First-principles data

R-3m Sr3P2O8(0001) on R-3c LaAlO3(0001) was studied in r2SCAN+rVV10 with HSE06 band edges, where its valence offset (film less substrate) equals 0.392 eV and its conduction offset (film less substrate) equals 2.68 eV.

Within r²SCAN, CdGa<sub>2</sub>SnAs<sub>4</sub> [I-4] is found to have a volume of 25.4 Å³ per atom.

the PtGeSe(100)/gold(I) bromide (001) interface, fit 2 was studied in r2SCAN+rVV10, where its work of separation equals 0.316 J/m², its shortest distance across equals 3.29 Å and its interface dipole equals 0.197 eV.

Within r2SCAN+rVV10, the MgPd(110)/bismuth orthosilicate (110) interface is found to have a shortest distance across of 1.95 Å and an interface dipole of -0.0232 eV.

the molybdenum(110)/magnesium fluoride (100) interface was studied in r2SCAN+rVV10 (remark: this method failed a lab check: work of separation), where its work of separation equals 0.884 J/m².

a magnesium(0001) contact to ML MoSSe (Se side down) was studied in r2SCAN+rVV10 with HSE06 band edges (remark: this method failed a lab check: a barrier's change between two contacts, against spectra), where its electron barrier equals 0.560 eV and its hole barrier equals 1.39 eV.

Within r2SCAN+rVV10, the dysprosium oxytelluride (101)/gallium selenide (0001) [P6<sub>3</sub>/mmc] interface is found to have a work of separation of 0.429 J/m², a shortest distance across of 3.16 Å and an interface dipole of -0.790 eV.

Within r2SCAN+rVV10, the tungsten diboride (0001)/Ag<sub>3</sub>Sn(100) interface is found to have a work of separation of 3.53 J/m², a shortest distance across of 2.90 Å and a contact potential of 0.287 eV.

Within r2SCAN with HSE06 band edges, a Pt<sub>3</sub>Cd/amorphous hafnium silicate gate stack (remark: a learned potential made the glass; doubtful) is found to have a hole barrier of 4.05 eV.

dititanium nitride (110) on trigonal lanthanum oxide (01-11) was studied in r2SCAN+rVV10 with HSE06 band edges (remark: this method failed a lab check: a barrier's change between two metals on one substrate), where its electron barrier equals 0.832 eV and its hole barrier equals 4.44 eV.

F-43m CdTe(110) on C2/c LuNbO4(110) was studied in r2SCAN+rVV10 with HSE06 band edges, where its valence offset (film less substrate) equals 1.97 eV and its conduction offset (film less substrate) equals -1.95 eV.

Within r2SCAN+rVV10, the sodium bromide (100)/Ba<sub>3</sub>In<sub>2</sub>O<sub>6</sub>(001) interface is found to have a work of separation of 0.780 J/m², a shortest distance across of 2.35 Å and an interface dipole of 1.59 eV.

Within r2SCAN+rVV10, the chromium monoboride (010)/bcc tungsten(100) interface is found to have a work of separation of 6.23 J/m², a shortest distance across of 2.14 Å and a contact potential of 0.553 eV.

Within r2SCAN+rVV10, the lanthanum fluorosulfide (001)/lead iodide (0001) [4H polytype] interface is found to have a work of separation of 0.250 J/m², a shortest distance across of 3.71 Å and an interface dipole of 0.326 eV.

the platinum digermanide (110)/AlInN<sub>2</sub>(100) [wurtzite (11-20)] interface was studied in r2SCAN+rVV10, where its shortest distance across equals 1.91 Å and its interface dipole equals 0.918 eV.

Within r²SCAN, Fe<sub>3</sub>CoB<sub>4</sub> [Pm] is found to have a largest atomic moment of 2.12 μB, a magnetisation of 0.00 T, a size of the spin polarisation at Fermi level of 0.00 % and a lead of parallel spins over the best other order of -44 meV per magnetic atom.

Ba<sub>2</sub>OTe(001) deposited on zirconium germanate (001) was studied in r2SCAN+rVV10 with HSE06 band edges, where its valence offset (film less substrate) equals 3.51 eV and its conduction offset (film less substrate) equals 0.103 eV.

the MgCu<sub>2</sub>(111)/titanium digermanide (001) interface was studied in r2SCAN+rVV10, where its work of separation equals 3.31 J/m², its shortest distance across equals 2.41 Å and its contact potential equals 0.588 eV.

Ti<sub>6</sub>SiC<sub>4</sub> [Cmcm] was studied in r²SCAN, where its volume equals 11.8 Å³ per atom.

Within r2SCAN+rVV10 with HSE06 band edges, PtTe(0001) on neodymium niobate (110), fit 2 (remark: this method failed a lab check: a barrier's change between two metals on one substrate; 4f levels left out) is found to have an electron barrier of 3.64 eV and a hole barrier of 1.55 eV.

Within r2SCAN+rVV10, Fm-3m Ag(100) on Fdd2 Sr3P4(010) (remark: this method failed a lab check: work of separation) is found to have a work of separation of 0.971 J/m².

Within r2SCAN+rVV10, the thallium bismuth sulfide (10-14)/sodium bromide (100) interface is found to have a work of separation of 0.473 J/m², a shortest distance across of 2.87 Å and an interface dipole of -0.0195 eV.

Within r2SCAN+rVV10, the lanthanum tristannide (100)/cobalt monosilicide (100) interface is found to have a work of separation of 2.21 J/m², a shortest distance across of 2.41 Å and a contact potential of -1.32 eV.

Within r2SCAN+rVV10, gold(111) on top of zirconia(210) (polar orthorhombic hafnia structure) is found to have a spacing of 2.19 Å.